First-principles data

According to r²SCAN, In substituting for Sn in CdSnPSb [I212121] (1 in 8) has a substitutional energy of -0.09 eV.
According to PET-OMat-S (machine-learned potential), a W-for-Mo substitution in HfZrMoN3 [P63mc] (1/8 substitution) has a substitutional energy of 0.16 eV.